Calculated properties

Y2PtTe, film, in (11-20) orientation,, thickness ≈ 12 Å, indices referred to the ordered cell, Ir substituted for the outermost Pt by vdW-DF-C09 -> work function φ 3.3 eV
tetragonal BaRuIrGe2 (100) surface [I-4m2], 17.1 Å thick film by DFT-PBEsol -> work function φ 3.8 eV
hexagonal Y3NiIn3Sn2 (10-10) surface [P-62m], 6.5 Å thick film by DFT-PBEsol (remark: doubtful) -> work function φ 3.7 eV
IrNi4, film, in (100) orientation,, ~8 Å slab cut parallel to {310} of the cubic parent structure, with Cu occupying the outermost Ni sites by DFT-r2SCAN (remark: doubtful) -> work function φ 4.7 eV
Ca3InGa [Cmcm], (001) surface, 7.9 Å film by HSEsol -> work function φ 3.3 eV
MgAg8In2 [C2/m], (110) surface, 8.1 Å film by DFT-r2SCAN -> work function φ 4.1 eV
orthorhombic ScPtGe (001) surface [Pnma], 14.8 Å thick film by DFT-PBEsol -> work function φ 3.6 eV
double perovskite Ca2FeOsO6 [P21/c], (010) surface, 8.3 Å film by DFT-r2SCAN -> work function φ 4.9 eV
Ca3Ni4In4, film, in (001) orientation,, thickness ≈ 8 Å, indices referred to the ordered cell, Zn substituted for the outermost In by DFT (LDA) -> work function φ 3.3 eV
tetragonal WIr2Al (110) surface [P4/mmm], 6.0 Å thick film by DFT-HSE06 -> work function φ 4.9 eV
TaW3Si8 [C2/m], (001) surface, 4.0 Å film by DFT-r2SCAN -> work function φ 4.5 eV
tetragonal RuCuAl3 (110) surface [I4mm], 6.6 Å thick film by DFT-PBEsol -> work function φ 4.6 eV
monoclinic Ta10W (001) surface [C2/m], 6.2 Å thick film by DFT-HSE06 -> work function φ 3.7 eV
monoclinic NbMoSe2Te2 [Cm], two-dimensional (2D) nanosheet, layer number N = 1 by DFT (LDA) (remark: doubtful) -> work function φ 5.2 eV
tetragonal La2AsSe (110) surface [P4/mmm], 9.1 Å thick film by HISS (remark: doubtful) -> work function φ 2.7 eV
tetragonal Mo4BSi (101) surface [P4/mcc], 5.5 Å thick film by DFT (LDA) -> work function φ 4.6 eV